Computed values

At the r²SCAN level, La₄FeOS₆ (Cm) shows a max. phonon frequency of 416 cm^-1, a highest zone-centre LO frequency of 412 cm^-1, a mean phonon frequency of 186 cm^-1, a Debye temperature ΘD based on the mean phonon frequency ⟨ω⟩ of 358 K, a largest gap in the phonon spectrum of 19 cm^-1 and a ZPE of 34.7 meV/atom.